First-principles data

## Ti2IrSi2 (C2/m), Ru substituting for Ir, 1 in 6
DFT-HSE06 results
D(E) averaged from about 0.4 eV below to about 0.4 eV above E_F: 0.459 states/eV per atom